1. orthorhombic InGaPAs (space group P222_1, No. 17): DD-PBE0 calculated largest spacing between adjacent energy levels near the Fermi level 0.847 eV, calculated electronic gap between occupied and empty levels 0.847 eV
2. CrAg8 (space group I4/mmm), (001) surface, 6.1 Å film: r²SCAN spin polarisation near the Fermi level 16.00 %, highest spin moment of any atom 4.308 μ_B